According to r2SCAN+rVV10, monoclinic AsSe2 in C2/m, monoclinic has a rigidity modulus of 13 GPa and a modulus of elasticity of 35 GPa.